Simulation summary

SbSe2 (space group P-3m1)
functional: rVV10
remark: doubtful: it relaxed to a cell whose proportions differ from the given one's by over 8%
volume per atom: 26.9 Å3/atom